DFT results

When hydrogen interstitial near the heterointerface of an amorphous La₂O₃ film on amorphous SiO₂ (4.0 Å inside a-La₂O₃ from interface 1, coordinated by 1 O (q = +2) or 2 La (q = -1)) is calculated with DFT-HSE06 (remark: one site in one model; a metastable level; the glass itself may hold the carrier; the H stays a proton, with its electrons on the stack's own atoms; a charge may be bound only by the small cell; this method missed its lab check), the ε(+1/0) − E_VBM, a-La₂O₃ is 4.12 eV, the E_c − E(+1/0), amorphous La₂O₃ is 0.60 eV, the ε(+1/0) − E_VBM, a-SiO₂ is 6.25 eV and the E_c − E(+1/0), amorphous SiO₂ is 1.23 eV.